Calculations on Mg6STe4Se (C2) with HSE06 (remark: doubtful: the cell and its end members may not have kept one structure) yield an energy of mixing from Mg6SSe5 and Mg6STe5 in the C2/m structure of 12.27 meV/atom.